First-principles data

SnGeBi4Te8 [C2/m]; rev-vdW-DF2; average volume per atom: 33.3 A^3/atom
MgVF₅ [C2/c, no. 15]; MACE-MPA-0 (machine-learned potential); average volume per atom: 12.9 A^3/atom